With DFT-PBE, we obtain for niobium indium carbide MAX phase a DOS near EF (about ±0.2 eV) of 0.438 states/eV per atom.
Calculations on CdSn₃Se₄ in No. 99 with DFT (LDA) (remark: doubtful) yield a DOS near EF (about ±0.2 eV) of 0.257 states/eV per atom.
With WC, we obtain for Li₄NiHg₂Sn in No. 160 a DOS near EF (about ±0.2 eV) of 0.338 states/eV per atom.
With RPBE, we obtain for Co₂NiSn₂S₂ in No. 12 (+2% axial strain in the [001] direction) a DOS near EF (about ±0.2 eV) of 0.758 states/eV per atom.
With WC, we obtain for W₃Re in No. 10 (+2% biaxial (001) strain at constant perpendicular cell length) a DOS near EF (about ±0.2 eV) of 0.742 states/eV per atom and an average band velocity magnitude at EF of 5.873 10⁵ m/s.
Calculations on Ca₂Y₂CSb₂ in No. 187 with AM05 (remark: doubtful) yield a DOS near EF (about ±0.2 eV) of 0.095 states/eV per atom.
Calculations on tricopper germanide in No. 221 with DFT-PBE yield a DOS near EF (about ±0.2 eV) of 0.326 states/eV per atom, an average band velocity magnitude at EF of 9.668 10⁵ m/s, a modulus of rigidity (Hill average) of 41.00 GPa, a modulus of elasticity (Hill average) of 110.8 GPa, an elastic stiffness constant C11 of 166.3 GPa and an elastic stiffness constant C12 of 103.4 GPa.
With vdW-DF-cx, we obtain for CsAgF₃ in No. 140 (+2.4% biaxial (001) strain at constant perpendicular cell length) a DOS near EF (about ±0.2 eV) of 0.249 states/eV per atom, a strain energy of 5.645 meV per atom and a half-trace of the in-plane stress tensor (compression negative) of 2.102 GPa.
Calculations on PbSi₄C₂Ge₃ in No. 160 (+2.4% biaxial (0001) strain at constant perpendicular cell length) with rev-vdW-DF2 yield a DOS near EF (about ±0.2 eV) of 0.202 states/eV per atom, a strain energy of 11.29 meV per atom and a half-trace of the in-plane stress tensor (compression negative) of 4.195 GPa.
Calculations on WMoN2 in P3m1 (-0.75% biaxial strain in the (11-20) plane) with AM05 yield a DOS near EF (about ±0.2 eV) of 0.637 states/eV per atom, a strain energy of 2.062 meV per atom and a half-trace of the in-plane stress tensor (compression negative) of -3.741 GPa.
With DFT-r2SCAN, we obtain for LuNi₂Ge₂ in No. 139 a DOS near EF (about ±0.2 eV) of 0.603 states/eV per atom.
Calculations on ZrTaWSi₆ in No. 3 with PW91 yield a DOS near EF (about ±0.2 eV) of 0.307 states/eV per atom.
Calculations on WNiSi₄ in No. 166 (external pressure of 2.5 GPa) with vdW-DF (remark: doubtful) yield a DOS near EF (about ±0.2 eV) of 0.199 states/eV per atom.
Calculations on Cs₂NaAgF₆ in No. 225 with PBE+D4 yield a DOS near EF (about ±0.2 eV) of 0.949 states/eV per atom.
Calculations on ordered Nb₀.₅Ta₀.₅ in No. 221 with PBE+SOC yield a DOS near EF (about ±0.2 eV) of 1.533 states/eV per atom and an average band velocity magnitude at EF of 5.080 10⁵ m/s.
With WC, we obtain for rock-salt InN in Fm-3m (remark: doubtful) a DOS near EF (about ±0.2 eV) of 0.021 states/eV per atom.